Simulation summary

Q: What does SCAN give for the (11-20) surface of CdHgS2 (R3m) (6.2 Å film)?
A: The electron affinity is 4.42 eV.

Q: What does SCAN+rVV10 give for Ge at the Zn position (Ge_Zn) (site 2 of 8) in ZnS (zinc sulphide) (P3m1) (with 4.17% germanium)?
A: The theoretical widest gap near the Fermi level is 1.559 eV and the theoretical gap between filled and empty levels is 1.559 eV.
Experiment gives undoped ZnS (cubic, F-43m) a band gap of 3.8 eV (single crystal).

Task: estimate the hybrid DFT (HSE06) result for the Bi3CuO6(110) surface (P2/m) (9.5 Å slab).
Answer: theoretical smallest direct gap 1.377 eV

Task: estimate the LDA (VWN) result for In at the Pb position (In_Pb) (site 1 of 2) in Pb2ScLiO6 (R3) (with 25% indium).
Answer: net spin moment of the cell 1 μB and largest spin moment on one atom 0.221 μB